Calculated properties

Task: estimate the GGA-PBE result for monoclinic N₂OTiZr (Cm).
Answer: electron effective mass 1.18 electron masses

Task: estimate the GGA-PBEsol result for orthorhombic B₃Ga₂P₅ (Imm2) (under uniaxial strain of +2.4% in the [001] direction, other dimensions fixed) (remark: doubtful: the gap is so narrow that the bands may be inverted).
Answer: electron effective mass 0.33 electron masses

Q: What does r²SCAN give for a free-standing 2D crystal of MoS₂ (both in-plane lattice constants changed by -1.2%)?
A: The electron effective mass is 0.46 electron masses.

Q: What does GGA-PBE give for orthorhombic HgO₄S (Pmn2₁)?
A: The electron effective mass is 0.36 electron masses.

Q: What does GGA-PBEsol give for orthorhombic CdMgS₄Zn₂ (Amm2) (+2.4% (010) biaxial strain)?
A: The electron effective mass is 0.16 electron masses.

Q: What does GFN1-xTB (tight binding) give for cubic O₂Ti (Fd-3m) (under 1.5 GPa pressure)?
A: The electron effective mass is 1.70 electron masses.
When O2Ti (anatase, I41/amd) at ambient pressure is measured, the electron mass is 1 m_e (smallest effective mass, slightly oxygen-deficient).

Task: estimate the LDA result for monoclinic SSeSr (Cc).
Answer: electron effective mass 0.20 electron masses

Q: What does GGA-PBE give for a free-standing 2D crystal of Br₄CdPb (both in-plane lattice constants changed by -0.5%)?
A: The electron effective mass is 0.53 electron masses.

Q: What does GGA-PBEsol give for tetragonal AsO₄Sc (I-4) (in the ScPO₄ lattice) (remark: doubtful)?
A: The electron effective mass is 1.69 electron masses.

Q: What does LDA give for tetragonal GaIn₅P₆ (P-4m2)?
A: The electron effective mass is 0.04 electron masses.

Task: estimate the GGA-PBEsol result for tetragonal Al₂LaO₆Sc (I-42m).
Answer: electron effective mass 1.30 electron masses

Task: estimate the GGA-PBE result for LiLaMo2O8 (I-4) (at 4 GPa) (remark: doubtful).
Answer: electron effective mass 4.03 electron masses

Q: What does r²SCAN give for cubic HK (Fm-3m)?
A: The electron effective mass is 0.52 electron masses.

Task: estimate the GGA-PBEsol result for monoclinic Cd₃S₃SeZn (Pm).
Answer: electron effective mass 0.11 electron masses

Task: estimate the GGA-PBEsol result for orthorhombic O₈SiTiZr₂ (Cmmm) (-3% uniaxial deformation along [100]).
Answer: electron effective mass 1.61 electron masses

Q: What does GGA-PBEsol give for Li2TiSiO5 (P4/nmm) (-0.75% biaxial strain in the (001) plane)?
A: The electron effective mass is 1.96 electron masses.

Task: estimate the LDA result for hexagonal H₉ReSr (P6₃/mmc).
Answer: electron effective mass 1.37 electron masses

Task: estimate the r²SCAN result for rhombohedral CaO₃Ti (R3m).
Answer: electron effective mass 0.94 electron masses

Q: What does GGA-PBEsol give for Ge3Sn3N8 (P-6)?
A: The electron effective mass is 0.17 electron masses.

Task: estimate the r²SCAN result for monoclinic ordered AlAs₀.₈₇₅Sb₀.₁₂₅ (Pm) (-2.4% uniaxial deformation along [010]).
Answer: electron effective mass 0.31 electron masses

Q: What does GGA-PBEsol give for MgCd3Zn3Se7 (R3m)?
A: The electron effective mass is 0.08 electron masses.

Task: estimate the GGA-PBE result for cubic HfO₃Sr (Pm-3m) (under 8 GPa pressure).
Answer: electron effective mass 0.47 electron masses

Q: What does GGA-PBE give for pyrochlore AgO₃Ta (Fd-3m) (+2.4% biaxial (110) strain at constant perpendicular cell length)?
A: The electron effective mass is 0.40 electron masses.

Task: estimate the GGA-PBE result for GeSc2Se2Te2 (I-4m2) (+2.25% uniaxial strain along [100], other dimensions held) (remark: doubtful: the gap is so narrow that the bands may be inverted).
Answer: electron effective mass 0.35 electron masses

Task: estimate the GGA-PBEsol result for tetragonal LaVO4 (I41/amd) (+3% biaxial strain in the (100) plane, other dimensions held).
Answer: electron effective mass 1.24 electron masses

Task: estimate the GGA-PBE result for InAl3O6 (R3).
Answer: electron effective mass 0.35 electron masses

Q: What does r²SCAN give for a sheet of CdSn3O4 (on the lattice of MgSn3O4) (remark: doubtful)?
A: The electron effective mass is 3.34 electron masses.

Task: estimate the PBE+D3(BJ) result for Li2Nb4O11 (C2/m) (at 9 GPa) (remark: doubtful).
Answer: electron effective mass 1.13 electron masses

Q: What does GGA-PBEsol give for rhombohedral Li₂NbO₆Ta (R-3) (+0.8% (0001) biaxial strain)?
A: The electron effective mass is 0.60 electron masses.

Task: estimate the r²SCAN+rVV10 result for orthorhombic O₆ScSr₂Ta (Pmm2) (remark: doubtful).
Answer: electron effective mass 0.48 electron masses

Q: What does PBE+U give for orthorhombic GeO₄Zr (Pmn2₁)?
A: The electron effective mass is 0.37 electron masses.

Task: estimate the GGA-PBEsol result for willemite-II N₄Si₃ (I-43d) (-1.5% (110) biaxial strain).
Answer: electron effective mass 0.58 electron masses
In the lab, N4Si3 (amorphous) shows an electron mass of 0.5 m_e (film, approximate value).